Compound  Space group  System  Functional  E_f [eV atom⁻¹]
Sn4Ti  #65  -  HSE06+D3(BJ)  -0.2
Au3Cu3Pt2  #6  Pm order with 43% unlike pairs  SevenNet-0 (machine-learned potential)  0.0